DFT results

Y$_2$Ga$_3$Al$_3$(BO$_3$)$_8$ (P1, no. 1) / r²SCAN / energy separation between the two highest valence bands 0.01 eV
Li$_4$SrBi$_2$ (R$\bar{3}$m, no. 166) / r²SCAN / energy separation between the two highest valence bands 0.00 eV